Calculated properties

1. Σ5(310) grain boundary in copper with segregated titanium: VASP (PBEsol) work of separation 3.60 J/m², segregation energy -0.941 eV per solute, segregation energy of the least bound solute -0.941 eV
2. TiC metal gate on 2.5 nm HfO2 over a 0.7 nm SiO2 interfacial layer (3 N incorporated in the O plane, 2 Al and 2 Ga in the contact plane): DFT (PBE) work of separation 5.35 J/m²
3. CoSi2–Si junction (type B, P fraction 1/3 in atomic layer 2, doping density N = 1.5 × 10²⁰ cm⁻³): DFT (PBE) work of separation 2.61 J/m²
4. type-A NiSi2/Si interface with Co first and a doping concentration of 3 × 10²⁰ cm⁻³: our DFT code (PBE) work of separation 2.35 J/m², Fermi level's depth in the slab's own bands 0.00 eV, log10 of the p-type contact resistivity -8.69 Ω cm²